First-principles data

## gadolinium aluminum oxide (GdAlO<sub>3</sub>) (R-3c)
DFT-r2SCAN results
per-axis rms displacement of Gd atoms from equilibrium at 298 K: 0.069 Å
per-axis rms displacement of Al atoms from equilibrium at 298 K: 0.055 Å
per-axis rms displacement of O atoms from equilibrium at 298 K: 0.078 Å